Simulation summary

| Formula | Case | Method | Remark | Arrhenius activation energy E_a,des for desorption of the intact molecule, T = 250 °C [eV] | Base-10 logarithm of the rate constant for desorption of the intact molecule in s⁻¹ at 150 °C | Base-10 logarithm of the rate constant for desorption of the intact molecule in s⁻¹ at 250 °C | Base-10 logarithm of the rate constant for desorption of the intact molecule in s⁻¹ at 350 °C | Base-10 logarithm of the rate constant for desorption of the intact molecule in s⁻¹ at 450 °C |
|---|---|---|---|---|---|---|---|---|
| non-crystalline HfO2 with an areal fluorine density of 6.7 atoms nm⁻² | HfCl4 adsorbed, A = 1.19 nm² per cell | transition-state theory on optB88-vdW//r2SCAN+rVV10 | not checked against measurements; includes a rearrangement of the surface; one patch of a glass that a learned potential made; the slab has a lower form | 1.53 | -0.6 | 2.9 | 5.2 | 6.9 |